Calculated properties

Crystal & Symmetry & Theory & Remark & B$_0$ [GPa] \\
\hline
Mn6In3GaAl2 & Cm & MACE-MPA-0 (machine-learned potential) & doubtful: it relaxed to a cell whose proportions differ from the given one's by over 8% & 94 \\
tetragonal Pt$_2$Pd$_3$Cu & No. 123 & MACE-MPA-0 (machine-learned potential) & - & 183 \\